## Nb5Ir [Cmmm]
hybrid DFT (HSE06) results
heat of formation: -0.31 eV per atom

## rhombohedral In4GaNSb4 [R3m]
DFT (r2SCAN) results
heat of formation: 0.02 eV per atom